Computed values

At the PBE level, Sn2STe in Cm shows a cell volume per atom of 29.5 Å³ per atom.

According to PBEsol, tetragonal CoAgCaAs2 in I-4m2, tetragonal (biaxially strained by -1.5% in the (110) plane) (remark: not the ground state) has a cell volume per atom of 18.0 Å³ per atom.